First-principles data

According to binary-encounter-Bethe (BEB) theory on G0W0 levels//ωB97X-D3(BJ), gaseous GaH2(NHtBu) (name: (tert-butylamido)dihydridogallium) (remark: not checked against measurements) has a σ<sub>ion</sub> (total, electron impact, 10 eV) of 0.158 Å², a σ<sub>ion</sub> (total, electron impact, 12 eV) of 0.642 Å², a σ<sub>ion</sub> (total, electron impact, 15 eV) of 2.48 Å², a σ<sub>ion</sub> (total, electron impact, 20 eV) of 6.61 Å², a σ<sub>ion</sub> (total, electron impact, 30 eV) of 12.4 Å² and a σ<sub>ion</sub> (total, electron impact, 50 eV) of 17.1 Å².
At the binary-encounter-Bethe (BEB) theory on G0W0 levels//ωB97X-D3(BJ) level, gaseous IrI(CO)2 (name: dicarbonyliodoiridium) (remark: not checked against measurements) shows a σ<sub>ion</sub> (total, electron impact, 10 eV) of 0.215 Å², a σ<sub>ion</sub> (total, electron impact, 12 eV) of 1.55 Å², a σ<sub>ion</sub> (total, electron impact, 15 eV) of 3.89 Å², a σ<sub>ion</sub> (total, electron impact, 20 eV) of 7.38 Å², a σ<sub>ion</sub> (total, electron impact, 30 eV) of 12.5 Å² and a σ<sub>ion</sub> (total, electron impact, 50 eV) of 16.4 Å².
According to binary-encounter-Bethe (BEB) theory on G0W0 levels//ωB97X-D3(BJ), gaseous Ti(iPr)Cl3 (name: trichloro(isopropyl)titanium) (remark: not checked against measurements) has a σ<sub>ion</sub> (total, electron impact, 10 eV) of 0.00760 Å², a σ<sub>ion</sub> (total, electron impact, 12 eV) of 0.272 Å², a σ<sub>ion</sub> (total, electron impact, 15 eV) of 2.89 Å², a σ<sub>ion</sub> (total, electron impact, 20 eV) of 8.31 Å², a σ<sub>ion</sub> (total, electron impact, 30 eV) of 15.6 Å² and a σ<sub>ion</sub> (total, electron impact, 50 eV) of 21.4 Å².